First-principles data

Li2CuSn2, (001) film, about 10 Å thick, with In for the outermost Li by HSE06 → work function 4.32 eV
AgNiO2, (100) film, about 10 Å thick (on the ordered crystal's own axes), with Se for the outermost O by HSE06 (remark: doubtful) → work function 4.98 eV
V-Al compound V5Al3 (I-4m2, #119), (100) surface plane, 5.5 Å film by r2SCAN → work function 4.55 eV
Ti-Ta-Ru compound Ti3TaRu2 (P4/mmm, #123), (110) surface plane, 8.6 Å film by r2SCAN → work function 4.44 eV
indium aluminum arsenide In2AlAs3 (P-3m1, #164), (10-10) surface plane, 10.2 Å film by HSE06 → work function 4.47 eV
Ta-Pt-Ni compound Ta4PtNi, thin (101)-oriented layer, about 8 Å thick, with Pd for the outermost Ni by HSE06 → work function 4.57 eV
copper vanadium sulfide Cu2VS4 (P-42m, #111), 2D slab, 2 layers by rVV10 → work function 6.07 eV
Y-Pd-Cu-Zn compound Y4PdCu2Zn (R-3m, #166), (11-20) surface plane, 7.3 Å film by r2SCAN → work function 3.31 eV